DFT results

| formula | space group | system | theory | result | experimental value |
|---|---|---|---|---|---|
| ZrTi3N3 | R3m | - | DFT-r2SCAN | volume 11.5 Å³ per atom | - |
| BaSrMg$_{4}$N$_{4}$ | P-3m1 | - | DFT-HSE06 | calculated least direct gap 2.18 eV | - |
| zircon-type TaBO$_{4}$ | - | - | DFT-HSE06 | calculated least direct gap 5.29 eV; calculated band gap with spin-orbit coupling 5.25 eV | - |
| SiC$_{3}$ | Pnnm | - | r²SCAN+rVV10 | volume 9.4 Å³ per atom | - |
| Ca$_{3}$LaIr | P4/mmm | - | DFT-r2SCAN | formation energy -0.32 eV per atom | - |
| ZrGe$_{2}$ | Cmcm | - | DFT-r2SCAN | density 7.17 g/cm³; cohesive energy 5.11 eV/atom; states at Fermi level 0.259 per eV per atom | - |
| CaCu$_{2}$Ga | P6$_{3}$/mmc | - | DFT-r2SCAN | density 5.24 g/cm³; energy above competing phases 7 meV/atom; cohesive energy 3.48 eV/atom; states at Fermi level 0.36 per eV per atom | - |
| SnTa4O11 | P2/c | - | DFT-HSE06 | formation energy -2.73 eV per atom | - |
| TlScO3 | R3c | carriers: electrons, per-atom: 0.02 | DFT-r2SCAN | superconducting temperature with 0.02 electrons per atom in r2SCAN 0.0 K; superconducting temperature by anisotropic theory with 0.02 electrons per atom in r2SCAN 0.0 K; electron-phonon coupling λ with 0.02 electrons per atom in r2SCAN 0.25; logarithmic mean energy of the phonons that couple with 0.02 electrons per atom in r2SCAN 34.6 meV | - |
| In$_{2}$MoS$_{2}$ | P6$_{3}$/mmc | - | DFT-r2SCAN | spin polarisation of the current, negative for the minority spin 0.00 %; lowest plasma frequency of any direction 2.91 eV; highest plasma frequency of any direction 7.82 eV; resistivity times mean free path 14.6 10⁻¹⁶ Ω m²; resistivity times mean free path, along the best axis 11.0 10⁻¹⁶ Ω m²; resistivity times mean free path, along the worst axis 42.0 10⁻¹⁶ Ω m² | - |
| Sc$_{15}$Ru$_{20}$In$_{4}$Ga (1 2 1) surface | I4/m | - | DFT-r2SCAN | surface energy 1.90 J/m² | - |
| Re$_{2}$MnCuSi$_{5}$ | Imm2 | - | r²SCAN with the gap of HSE06, with independent particles | film's extinction coefficient k at 365 nm 1.96; film's refractive index n at 365 nm 4.63 | - |
| SnHfTe3 | Fddd, no. 70 | temperature: 600, bands: hse06, carriers: holes, doping: 19 | r²SCAN's bands fitted to HSE06's (with spin-orbit coupling) | band gap of the bands used, in HSE06 with spin-orbit coupling 1.09 eV | - |
| AgScSe2 | R-3m | - | DFT-HSE06 | calculated least direct gap 2.50 eV; calculated band gap with spin-orbit coupling 1.76 eV | - |
| Cr$_{4}$Al (11-20) surface | R-3m | - | DFT-r2SCAN | surface energy 2.41 J/m² | - |
| ZrIBr | R3m | temperature: 300 | r²SCAN+rVV10 | lattice thermal conductivity in its best direction at 300 K by the Boltzmann equation in r2SCAN 15.49 W/(m K); mean lattice thermal conductivity with one isotope of each element at 300 K by the Boltzmann equation in r2SCAN 10.85 W/(m K); share of the heat-carrying phonons' scattering that is by four-phonon collisions at 300 K by the Boltzmann equation in r2SCAN 4.0 %; free path beyond which half of the heat is carried at 300 K by the Boltzmann equation in r2SCAN 72.6 nm; lattice thermal conductivity along a at 300 K by the Boltzmann equation in r2SCAN 15.49 W/(m K); lattice thermal conductivity along b at 300 K by the Boltzmann equation in r2SCAN 15.49 W/(m K) | - |
| MnSn$_{2}$Sb$_{3}$Te$_{2}$ | R-3m | - | r²SCAN, from the optical spectrum | plasma energy of the free electrons 4.07 eV | - |
| MoTc2 | P-3m1 | - | r²SCAN+rVV10 | volume 14.7 Å³ per atom | - |
| ScGeSbTe$_{4}$ | Pnma | temperature: 900, bands: hse06, carriers: holes, doping: 19 | AMSET without the carriers' screening of phonons (r²SCAN's bands fitted to HSE06's, with spin-orbit coupling) | mobility of holes at 900 K by AMSET 35 cm²/(V s); mobility of holes at 900 K by AMSET along the second-best axis 38 cm²/(V s); share of polar phonons in the pure crystal's scattering of holes at 900 K 87 %; rate at which polar phonons scatter holes in the pure crystal at 900 K 110.3 per ps; mobility with 10¹⁹ holes per cm³ at 900 K by AMSET 33 cm²/(V s); conductivity with 10¹⁹ holes per cm³ at 900 K by AMSET 67 S/cm | - |
| ThPo$_{7}$O$_{16}$ | Fm-3m | - | DFT-HSE06 | calculated band gap 2.43 eV | - |
| TlBaO3 | Imma | - | DFT-r2SCAN | mean linear thermal expansion at 300 K in the full quasi-harmonic approximation by r2SCAN 16.9 10⁻⁶/K; share of the positive part of the expansion at 300 K that modes with a negative Grüneisen parameter cancel, by r2SCAN 0.00 % | - |
| TcNi | Pmma | - | DFT-r2SCAN | density 10.61 g/cm³; energy above competing phases 51 meV/atom; cohesive energy 5.48 eV/atom; states at Fermi level 1.00 per eV per atom | - |
| InSn$_{4}$Sb$_{7}$ | P3m1 | - | r²SCAN+rVV10 | magnetic moment 0.00 μB per atom | - |
| Cu$_{4}$Ge$_{9}$O$_{20}$ | I4$_{1}$/a | - | r²SCAN+U | formation energy -1.57 eV per atom | - |
| Te5S | C2 | (110) surface | r²SCAN+rVV10 | surface energy 0.23 J/m² | - |
| NaCa$_{2}$Ga$_{2}$N$_{2}$F | I4/mmm | - | DFT-r2SCAN | volume 15.2 Å³ per atom | - |
| PbCO$_{3}$ | P3$_{2}$21 | - | HSE06 with spin-orbit coupling | share of the conduction edge's spins on one axis in HSE06 53 %; spin splitting at the conduction edge in HSE06 39 meV; band gap with spin-orbit coupling in HSE06 4.42 eV; spin splitting at the valence edge in HSE06 14 meV; linear coefficient of the conduction edge's spin splitting in HSE06 0.28 eV Å; overall share of the conduction edge's spins on one axis in HSE06 43 % | PbCO3 (Pnma): band gap = 4.4 eV |
| TlSbSe$_{2}$ | P-1 | - | r²SCAN+rVV10 | density 6.85 g/cm³; energy above competing phases -22 meV/atom; cohesive energy 3.01 eV/atom | - |
| Sr2TiTaO6 | Fm-3m | - | G0W0 from r²SCAN | narrowing of the bands at the Fermi level by G0W0 from r2SCAN 5 %; occupied bandwidth by G0W0 from r2SCAN 0.60 eV; quasiparticle weight Z at the Fermi level by G0W0 from r2SCAN 0.58 | - |
| Sr$_{6}$Mg$_{23}$Bi | Fm-3m | - | r²SCAN, at 300 K with vibrations | volume at 300 K with vibrations by r2SCAN 28.96 Å³ per atom | - |
| NbGe | Cmcm | - | DFT-r2SCAN | magnetic moment 0.00 μB per atom | - |
| CoBe$_{5}$ | F-43m | - | DFT-r2SCAN | density 3.61 g/cm³; energy above competing phases 10 meV/atom; cohesive energy 4.10 eV/atom; states at Fermi level 0.42 per eV per atom | CoBe5 (phase not stated): density = 3.446 g/cm³ (X-ray density) |